DFT results

1. Ti5CrRh4 (space group P4/mmm, No. 123): r2SCAN magnetization M 0.0 μB per atom
2. U2H2BrCl3 (space group P3m1): r2SCAN+rVV10 magnetization M 0.0 μB per atom
3. Cs3OsCl7 (space group P4/mbm, No. 127): r2SCAN+rVV10 magnetization M 0.0 μB per atom
4. CaNi2F6 (space group P-31m, No. 162): r2SCAN+U magnetization M 0.4 μB per atom